Q: What does DFT (r2SCAN) give for aluminum incorporated on the indium sublattice in indium(III) arsenide (charge-neutral) (remark: the host's gap nearly or wholly closes in this functional)?
A: The stretching force constant between Al and As (the 4 nearest As) is 4.9 eV/Å².